First-principles data

Ni9IrPt2(3 1 -3) slab (space group C2/m), slab: large by PET-MAD, on a structure that it relaxed and DFT didn't -> MLIP adsorption energy of H2O (MLIP-relaxed structure) -0.60 eV, MLIP adsorption energy of NH3 (MLIP-relaxed structure) -1.12 eV, difference in adsorption energies (H2O minus NH3) from geometry optimisation with a machine-learning potential 0.51 eV